Computed values

| crystal | space group | case | theory | remark | result |
|---|---|---|---|---|---|
| Sr2ZrO2S2 | No. 139 | - | DFT-PBEsol | - | atomic volume 18.9 A^3/atom |
| Ta3NbCo8Ga4 | No. 221 | ferromagnetic (111) sheets with alternating magnetization | DFT (r2SCAN) | - | density of electronic states g(E) within roughly 0.4 eV on either side of the Fermi level 0.973 states/eV per atom; maximum local spin moment 0.531 μ_B |
| Cs2Rb2HgSb2 | R-3m | - | LDA (VWN) | - | calculated VBM–CBM gap 0.62 eV |
| BaCdTiSe4 | P21/m | +1% biaxial strain in the (100) plane | DFT (r2SCAN) | - | distance from Ti to its farthest first-shell neighbor 2.393 Å; strain perpendicular to the (100) plane -0.736 % |
| Be3Hg3SeTe5 | P3m1 | +1% uniaxial strain along [0001] | MS-B86bl | - | atomic volume 28.0 A^3/atom |
| CdSnAs2 | No. 40 | (001) plane strained biaxially by -1.5% | DFT (r2SCAN) | - | density of electronic states g(E) within roughly 0.4 eV on either side of the Fermi level 0.097 states/eV per atom; energy relative to the unstrained structure 2.842 meV atom⁻¹; avg. in-plane stress (+ = tension) -1.008 GPa |
| PtSSe | No. 160 | R3m chemical order, 50% hetero-pairs | r2SCAN+D3(BJ) | - | atomic volume 20.4 A^3/atom |
| NiCuAg | No. 74 | P = 4.5 GPa | MACE-MPA-0 (machine-learned potential) | - | atomic volume 13.2 A^3/atom |
| HoSeH | No. 187 | - | PBEsol+SOC | not the ground state | density of electronic states g(E) within roughly 0.2 eV on either side of the Fermi level 1.362 states/eV per atom; maximum local spin moment 3.662 μ_B; maximum magnitude of the site-projected orbital moment 4.047 μ_B |
| ZnAlPSe | No. 160 | - | MACE-MPA-0 (machine-learned potential) | - | atomic volume 22.0 A^3/atom |
| Pb3Sc2Cr2As2O5 | No. 139 | - | SOGGA | doubtful: it includes the strain energy of another functional's geometry | E_form -1.47 eV per atom |
| Pd5AuSb | No. 123 | - | DFT-PBEsol | - | K0 169 GPa |
| Sr2HgGe | No. 221 | - | HSEsol | - | calculated VBM–CBM gap 0.00 eV |
| BaTa2Se2S4 | No. 8 | P = 2 GPa | hybrid DFT (HSE06) | - | atomic volume 26.7 A^3/atom |
| La4In5S13 | Pbam | - | DFT (r2SCAN) | - | E_form -1.57 eV per atom |
| Sr2SnO2S2 | C2/m | - | MACE-MPA-0 (machine-learned potential) | - | K0 54 GPa |